Relaxed structures from a DFT study of Sn on In's site next to Zn on In's site in In2O3 (Ia-3)

They can include metastable forms and reference structures, such as a clean host or a free molecule. Learned potentials proposed many of the starting structures, and made any amorphous part.

A periodic cell (In62O96SnZn), relaxed in HSE06:
160
Lattice="-10.1395 0 10.1395 -10.1395 0 -10.1395 0 -10.1395 -10.1395" pbc="T T T"
In -10.508 -10.134 -17.784
O -8.952 -9.031 -16.783
O -11.71 -8.948 -16.336
In -10.144 -7.614 -15.563
In -7.603 -9.798 -15.213
O -13.64 -8.948 -14.093
O -9.007 -8.573 -14.019
O -11.252 -6.639 -14.019
O -6.225 -9.029 -13.64
In -14.865 -10.137 -12.677
In -12.675 -7.603 -12.677
In -7.596 -7.611 -12.669
In -10.489 -5.067 -12.674
In -4.692 -10.127 -12.621
O -11.333 -9.025 -11.709
O -8.945 -6.187 -11.709
O -3.909 -8.476 -11.396
O -8.575 -8.949 -11.259
O -14.096 -8.569 -11.33
O -6.19 -6.638 -11.324
O -11.711 -6.265 -11.254
O -11.253 -3.506 -11.329
In -10.14 -7.603 -10.487
Zn -2.566 -9.862 -10.054
In -12.676 -9.792 -10.141
In -7.608 -5.413 -10.132
In -12.675 -4.725 -10.135
In -15.215 -7.604 -9.793
In -5.042 -7.612 -9.801
In -10.159 -2.515 -9.791
O -16.778 -8.946 -9.027
O -6.641 -8.94 -9.036
O -1.138 -8.595 -8.988
O -13.645 -6.266 -9.008
O -3.501 -6.246 -9.025
O -8.581 -3.871 -9.024
O -11.713 -1.198 -9.025
O -11.257 -8.571 -8.945
O -9.029 -6.636 -8.943
O -14.098 -3.507 -8.942
O -14.017 -9.022 -8.569
O -3.885 -9.024 -8.61
O -16.407 -6.187 -8.569
O -6.26 -6.185 -8.574
O -11.34 -3.972 -8.566
O -8.939 -1.111 -8.575
In -5.397 -10.131 -7.622
In -17.754 -7.611 -7.609
In -12.676 -7.607 -7.6
In -7.599 -7.605 -7.61
In -2.535 -7.629 -7.644
In -14.869 -5.064 -7.604
In -9.797 -5.069 -7.603
In -4.725 -5.072 -7.599
In -12.673 -2.519 -7.619
In -7.607 -2.534 -7.608
O -8.946 -9.027 -6.644
O -11.331 -6.193 -6.608
O -1.195 -6.194 -6.646
O -16.404 -3.955 -6.632
O -6.261 -3.95 -6.633
O -14.016 -1.115 -6.632
O -16.321 -8.575 -6.262
O -6.184 -8.571 -6.267
O -3.946 -6.64 -6.269
O -9.021 -3.506 -6.262
O -11.254 -1.568 -6.257
O -11.709 -8.952 -6.188
O -14.094 -6.635 -6.232
O -18.707 -6.268 -6.181
O -8.577 -6.266 -6.181
O -13.644 -3.877 -6.182
O -3.503 -3.87 -6.182
O -6.633 -1.195 -6.186
In -10.138 -7.619 -5.419
In -15.21 -2.53 -5.415
In -5.064 -2.525 -5.405
In -7.596 -9.796 -5.077
In -12.681 -5.415 -5.072
In -2.53 -5.416 -5.076
In -17.74 -4.729 -5.069
In -7.598 -4.724 -5.072
In -12.67 -0.345 -5.076
In -15.21 -7.618 -4.717
In -5.066 -7.601 -4.73
In -10.134 -2.532 -4.731
O -16.745 -6.264 -3.95
O -11.702 -3.903 -3.951
O -8.568 -1.194 -3.951
O -13.559 -8.9 -3.913
O -9.011 -8.563 -3.891
O -6.636 -6.257 -3.949
O -1.574 -3.87 -3.945
O -16.318 -3.511 -3.871
O -6.18 -3.496 -3.873
O -14.09 -1.568 -3.875
O -3.949 -1.529 -3.869
O -11.314 -6.704 -3.841
O -6.261 -9.019 -3.504
O -3.877 -6.183 -3.502
O -19.081 -3.96 -3.505
O -8.946 -3.957 -3.503
O -11.33 -1.129 -3.499
O -13.971 -6.24 -3.426
In -9.799 -10.129 -2.548
Sn -12.668 -7.622 -2.512
In -7.609 -7.602 -2.535
In -15.559 -5.074 -2.516
In -10.485 -5.066 -2.537
In -5.409 -5.061 -2.529
In -17.749 -2.533 -2.535
In -12.676 -2.535 -2.536
In -7.597 -2.532 -2.529
In -2.528 -2.5 -2.501
In -9.793 -0.002 -2.535
O -11.336 -8.931 -1.688
O -8.983 -6.195 -1.56
O -14.022 -3.949 -1.573
O -3.872 -3.938 -1.562
O -16.405 -1.113 -1.569
O -6.265 -1.103 -1.561
O -6.199 -6.634 -1.191
O -11.787 -6.281 -1.175
O -11.26 -3.523 -1.191
O -19.172 -1.561 -1.202
O -9.029 -1.572 -1.194
O -8.583 -8.95 -1.121
O -16.779 -3.874 -1.111
O -6.633 -3.872 -1.111
O -13.642 -1.193 -1.116
O -3.49 -1.141 -1.087
In -10.165 -7.636 -0.343
In -15.215 -2.527 -0.345
In -5.048 -2.506 -0.34
In -7.613 -5.413 0
In -12.693 -4.714 0.001
In -17.752 -0.345 -0.003
In -7.607 -0.345 0.004
In -10.141 -2.54 0.345
O -8.577 -3.879 1.118
O -11.708 -1.195 1.111
O -9.034 -6.639 1.186
O -14.1 -3.493 1.195
O -16.324 -1.562 1.193
O -6.188 -1.567 1.197
O -11.338 -3.957 1.561
O -8.948 -1.121 1.564
In -9.799 -5.076 2.535
In -12.676 -2.533 2.535
In -7.603 -2.534 2.536
In -15.555 -0.002 2.533
In -10.483 -0.004 2.529
O -14.011 -1.106 3.511
O -9.024 -3.509 3.875
O -11.25 -1.57 3.872
O -6.631 -1.192 3.949
In -12.659 -0.352 5.074
In -10.14 -2.544 5.415
O -8.572 -1.192 6.179
O -11.324 -1.118 6.632

A periodic cell (In62O96SnZn), relaxed in DD-r2SCAN (23.2% exact exchange):
160
Lattice="-10.079 0 10.079 -10.079 0 -10.079 0 -10.079 -10.079" pbc="T T T"
In -10.446 -10.073 -17.678
O -8.897 -8.98 -16.683
O -11.642 -8.892 -16.235
In -10.085 -7.569 -15.469
In -7.558 -9.741 -15.122
O -13.559 -8.892 -14.011
O -8.957 -8.522 -13.933
O -11.182 -6.6 -13.932
O -6.191 -8.978 -13.558
In -14.777 -10.077 -12.601
In -12.6 -7.558 -12.601
In -7.551 -7.565 -12.594
In -10.426 -5.037 -12.598
In -4.665 -10.066 -12.544
O -11.269 -8.974 -11.639
O -8.89 -6.148 -11.64
O -14.016 -8.518 -11.265
O -3.89 -8.423 -11.33
O -6.151 -6.6 -11.259
O -11.184 -3.485 -11.263
O -8.524 -8.893 -11.189
O -11.642 -6.23 -11.183
In -10.08 -7.558 -10.423
In -12.601 -9.734 -10.08
In -7.563 -5.38 -10.071
In -12.6 -4.697 -10.074
Zn -2.544 -9.799 -10.002
In -15.124 -7.558 -9.735
In -5.013 -7.568 -9.742
In -10.099 -2.5 -9.733
O -16.679 -8.89 -8.976
O -6.603 -8.885 -8.985
O -13.564 -6.23 -8.957
O -3.48 -6.211 -8.974
O -8.53 -3.846 -8.973
O -11.645 -1.19 -8.977
O -11.188 -8.519 -8.889
O -1.128 -8.542 -8.93
O -8.979 -6.597 -8.887
O -14.018 -3.486 -8.886
O -3.858 -8.975 -8.561
O -13.932 -8.971 -8.517
O -16.312 -6.148 -8.517
O -6.226 -6.146 -8.522
O -11.276 -3.949 -8.514
O -8.884 -1.102 -8.523
In -5.364 -10.071 -7.577
In -17.649 -7.566 -7.563
In -12.601 -7.561 -7.555
In -7.555 -7.559 -7.564
In -2.522 -7.585 -7.598
In -14.782 -5.034 -7.558
In -9.74 -5.038 -7.558
In -4.698 -5.042 -7.554
In -12.6 -2.502 -7.575
In -7.562 -2.519 -7.562
O -8.892 -8.976 -6.603
O -11.266 -6.152 -6.568
O -1.191 -6.155 -6.607
O -16.309 -3.935 -6.592
O -6.226 -3.929 -6.593
O -13.932 -1.105 -6.592
O -16.222 -8.524 -6.227
O -6.145 -8.52 -6.232
O -14.013 -6.595 -6.197
O -3.926 -6.601 -6.234
O -8.97 -3.486 -6.226
O -11.185 -1.559 -6.223
O -11.641 -8.896 -6.147
O -18.597 -6.234 -6.141
O -8.527 -6.231 -6.14
O -13.563 -3.851 -6.142
O -3.482 -3.845 -6.142
O -6.594 -1.19 -6.146
In -10.078 -7.573 -5.385
In -15.12 -2.515 -5.381
In -5.034 -2.51 -5.371
In -7.552 -9.738 -5.046
In -12.607 -5.381 -5.041
In -2.515 -5.383 -5.045
In -17.635 -4.703 -5.038
In -7.553 -4.697 -5.041
In -12.595 -0.342 -5.045
In -15.119 -7.574 -4.69
In -5.037 -7.556 -4.702
In -10.075 -2.517 -4.704
O -13.478 -8.844 -3.891
O -8.963 -8.512 -3.863
O -16.645 -6.229 -3.93
O -6.597 -6.223 -3.927
O -11.632 -3.878 -3.929
O -1.566 -3.844 -3.924
O -8.517 -1.19 -3.93
O -11.245 -6.666 -3.815
O -16.217 -3.49 -3.845
O -6.14 -3.476 -3.847
O -14.009 -1.56 -3.849
O -3.929 -1.52 -3.843
O -6.227 -8.968 -3.482
O -3.852 -6.143 -3.481
O -18.965 -3.939 -3.483
O -8.89 -3.937 -3.482
O -11.265 -1.119 -3.478
O -13.886 -6.201 -3.405
In -9.743 -10.07 -2.529
Sn -12.593 -7.577 -2.496
In -7.564 -7.557 -2.519
In -15.465 -5.045 -2.501
In -10.421 -5.037 -2.522
In -5.376 -5.031 -2.513
In -17.643 -2.518 -2.52
In -12.6 -2.52 -2.521
In -7.552 -2.517 -2.514
In -2.513 -2.484 -2.486
In -9.736 -0.002 -2.52
O -11.276 -8.885 -1.671
O -8.927 -6.156 -1.55
O -13.936 -3.929 -1.564
O -3.847 -3.916 -1.553
O -16.31 -1.104 -1.559
O -6.23 -1.093 -1.552
O -6.159 -6.594 -1.186
O -11.717 -6.246 -1.166
O -11.19 -3.502 -1.186
O -19.061 -1.553 -1.197
O -8.978 -1.563 -1.189
O -8.533 -8.894 -1.11
O -16.679 -3.849 -1.102
O -6.593 -3.846 -1.1
O -13.56 -1.188 -1.107
O -3.468 -1.134 -1.077
In -10.106 -7.589 -0.339
In -15.124 -2.513 -0.342
In -5.018 -2.489 -0.337
In -7.567 -5.38 0
In -12.616 -4.687 0.001
In -17.646 -0.343 -0.002
In -7.562 -0.343 0.004
In -10.081 -2.524 0.343
O -8.526 -3.853 1.109
O -11.639 -1.19 1.103
O -8.983 -6.599 1.181
O -14.019 -3.472 1.19
O -16.225 -1.554 1.189
O -6.15 -1.557 1.192
O -11.273 -3.936 1.552
O -8.894 -1.111 1.556
In -9.742 -5.045 2.521
In -12.601 -2.518 2.521
In -7.559 -2.519 2.521
In -15.462 -0.003 2.517
In -10.421 -0.003 2.515
O -13.925 -1.097 3.49
O -11.181 -1.561 3.847
O -8.974 -3.488 3.85
O -6.593 -1.187 3.929
In -12.585 -0.348 5.044
In -10.08 -2.528 5.382
O -8.521 -1.187 6.14
O -11.26 -1.108 6.593

A periodic cell (In62O96SnZn), relaxed in r2SCAN:
160
Lattice="-10.1569 0 10.1569 -10.1569 0 -10.1569 0 -10.1569 -10.1569" pbc="T T T"
In -10.529 -10.151 -17.816
O -8.968 -9.049 -16.814
O -11.733 -8.962 -16.363
In -10.163 -7.628 -15.59
In -7.617 -9.816 -15.239
O -13.663 -8.962 -14.118
O -9.025 -8.586 -14.042
O -11.27 -6.652 -14.042
O -6.238 -9.047 -13.662
In -14.891 -10.155 -12.698
In -12.697 -7.616 -12.699
In -7.609 -7.624 -12.692
In -10.507 -5.076 -12.695
In -4.7 -10.143 -12.641
O -11.354 -9.042 -11.73
O -8.96 -6.197 -11.731
O -14.122 -8.582 -11.351
O -3.915 -8.493 -11.411
O -8.589 -8.964 -11.277
O -6.2 -6.652 -11.344
O -11.733 -6.276 -11.271
O -11.271 -3.51 -11.349
In -10.158 -7.616 -10.504
In -12.698 -9.809 -10.158
In -12.698 -4.733 -10.152
Zn -2.564 -9.873 -10.08
In -7.622 -5.423 -10.149
In -15.241 -7.616 -9.809
In -5.052 -7.627 -9.817
In -10.179 -2.518 -9.807
O -6.655 -8.955 -9.053
O -16.809 -8.96 -9.044
O -11.276 -8.584 -8.959
O -1.145 -8.611 -9.005
O -9.047 -6.649 -8.957
O -13.667 -6.276 -9.025
O -3.507 -6.258 -9.042
O -8.596 -3.877 -9.041
O -14.125 -3.512 -8.957
O -11.74 -1.194 -9.049
O -14.041 -9.039 -8.582
O -3.887 -9.047 -8.631
O -16.437 -6.197 -8.581
O -6.272 -6.195 -8.587
O -11.362 -3.977 -8.579
O -8.955 -1.112 -8.588
In -2.542 -7.644 -7.657
In -5.405 -10.148 -7.636
In -17.785 -7.624 -7.621
In -12.698 -7.619 -7.613
In -7.613 -7.618 -7.622
In -14.895 -5.073 -7.616
In -9.815 -5.077 -7.616
In -4.734 -5.081 -7.612
In -12.697 -2.52 -7.634
In -7.621 -2.539 -7.621
O -8.961 -9.044 -6.656
O -1.199 -6.205 -6.66
O -11.352 -6.201 -6.62
O -16.434 -3.963 -6.644
O -6.273 -3.958 -6.645
O -14.04 -1.115 -6.644
O -16.349 -8.589 -6.274
O -6.193 -8.585 -6.279
O -3.955 -6.654 -6.281
O -9.038 -3.511 -6.273
O -11.272 -1.571 -6.271
O -11.732 -8.966 -6.196
O -14.121 -6.647 -6.244
O -18.739 -6.281 -6.19
O -8.591 -6.278 -6.19
O -13.666 -3.881 -6.192
O -3.508 -3.876 -6.191
O -6.647 -1.198 -6.195
In -10.156 -7.632 -5.427
In -15.236 -2.534 -5.424
In -5.073 -2.53 -5.413
In -7.61 -9.813 -5.085
In -12.705 -5.423 -5.08
In -2.534 -5.425 -5.084
In -17.771 -4.738 -5.077
In -7.612 -4.733 -5.08
In -12.692 -0.345 -5.084
In -15.236 -7.633 -4.725
In -5.076 -7.614 -4.738
In -10.152 -2.537 -4.74
O -16.776 -6.276 -3.959
O -6.649 -6.269 -3.956
O -11.723 -3.909 -3.959
O -1.58 -3.875 -3.952
O -8.582 -1.198 -3.959
O -13.583 -8.916 -3.92
O -9.03 -8.577 -3.894
O -16.344 -3.515 -3.876
O -6.19 -3.501 -3.878
O -14.116 -1.573 -3.88
O -3.959 -1.533 -3.873
O -11.332 -6.717 -3.846
O -6.274 -9.036 -3.507
O -3.883 -6.191 -3.507
O -19.113 -3.968 -3.509
O -8.96 -3.965 -3.508
O -11.35 -1.129 -3.504
O -13.996 -6.25 -3.431
In -9.817 -10.147 -2.549
Sn -12.69 -7.637 -2.514
In -7.623 -7.615 -2.539
In -15.586 -5.084 -2.52
In -10.502 -5.076 -2.542
In -5.418 -5.07 -2.532
In -17.779 -2.538 -2.54
In -12.697 -2.539 -2.54
In -7.61 -2.537 -2.533
In -2.532 -2.502 -2.504
In -9.81 -0.002 -2.54
O -11.364 -8.959 -1.678
O -8.997 -6.205 -1.563
O -14.045 -3.958 -1.577
O -3.878 -3.944 -1.567
O -16.434 -1.114 -1.573
O -6.276 -1.103 -1.565
O -6.208 -6.646 -1.194
O -11.806 -6.293 -1.173
O -11.278 -3.529 -1.194
O -19.207 -1.566 -1.205
O -9.046 -1.576 -1.196
O -8.598 -8.964 -1.12
O -16.81 -3.88 -1.112
O -6.644 -3.877 -1.11
O -13.664 -1.196 -1.117
O -3.489 -1.138 -1.083
In -10.184 -7.648 -0.341
In -15.241 -2.532 -0.345
In -5.055 -2.507 -0.34
In -7.626 -5.422 0
In -12.714 -4.723 0.002
In -17.783 -0.346 -0.002
In -7.621 -0.346 0.004
In -10.159 -2.544 0.346
O -8.591 -3.885 1.119
O -11.731 -1.198 1.112
O -9.052 -6.652 1.19
O -14.126 -3.498 1.198
O -16.352 -1.567 1.196
O -6.199 -1.571 1.2
O -11.359 -3.965 1.566
O -8.964 -1.121 1.569
In -9.817 -5.084 2.541
In -12.699 -2.538 2.54
In -7.617 -2.539 2.541
In -15.583 -0.003 2.537
In -10.502 -0.003 2.534
O -14.035 -1.107 3.516
O -9.041 -3.513 3.882
O -11.269 -1.574 3.878
O -6.644 -1.195 3.957
In -12.682 -0.352 5.083
In -10.158 -2.548 5.425
O -8.586 -1.195 6.189
O -11.345 -1.118 6.645
